Task: estimate the GGA-PBE result for wurtzite Si0.5Ge0.5 in P6_3mc, No. 186 (-1.2% strain applied along the [0001] axis).
Answer: cell volume per atom 21.9 A^3/atom

Q: What does GGA-PBE give for ZnPb2S2Te in I4mm, No. 107?
A: The cell volume per atom is 29.1 A^3/atom.